Calculated properties

According to r2SCAN+rVV10, the reaction Ge (adatom) + Sb (top layer) → Ge (top layer) + Sb (adatom) (incorporation of an adatom) on clean Si(001)-(2×1) surface with Sb as the topmost atomic layer (2.36 nm² cell) (remark: includes a rearrangement of the surface) has an average bond length between Ge in the topmost layer and the host atoms of 2.56 Å.

According to r2SCAN+rVV10, a neutral Ge atom on Si's site in Cl-passivated Si(001)-(2×1) (2.36 nm² cell) has a ⟨d(Ge–host)⟩ for the bonds of Ge in the top atomic layer of 2.42 Å, an average bond length between Ge in the second atomic layer and its host neighbors of 2.40 Å, a mean length of the Ge atom's bonds to the host (in the third atomic layer (between the dimer rows)) of 2.41 Å, a mean length of the Ge atom's bonds to the host (in the third atomic layer (under a dimer row)) of 2.38 Å, a mean length of the Ge atom's bonds to the host (in the fourth atomic layer (between the dimer rows)) of 2.41 Å and a mean length of the Ge atom's bonds to the host (in the fourth atomic layer (under a dimer row)) of 2.37 Å.

According to r2SCAN+rVV10, a neutral Ge atom on Si's site in clean Si(001)-(2×1) surface with As as the topmost atomic layer (2.36 nm² cell) has an average bond length between Ge in the second atomic layer and its host neighbors of 2.45 Å, a mean length of the Ge atom's bonds to the host (in the third atomic layer (between the dimer rows)) of 2.42 Å, a mean length of the Ge atom's bonds to the host (in the third atomic layer (under a dimer row)) of 2.35 Å, a mean length of the Ge atom's bonds to the host (in the fourth atomic layer (between the dimer rows)) of 2.42 Å, a mean length of the Ge atom's bonds to the host (in the fourth atomic layer (under a dimer row)) of 2.37 Å and a mean Ge-host bond distance (Ge in the 6th atomic layer) of 2.39 Å.

According to r2SCAN+rVV10, a neutral Ge atom on Ga's site in clean GaAs(001)-c(4×4)β (1.28 nm² cell) has an average bond length between Ge in the third atomic layer and its host neighbors of 2.44 Å, a mean length of the Ge atom's bonds to the host (in the fifth atomic layer) of 2.46 Å, a mean length of the Ge atom's bonds to the host (in the seventh atomic layer) of 2.45 Å and a mean length of the Ge atom's bonds to the host (in the ninth atomic layer) of 2.48 Å.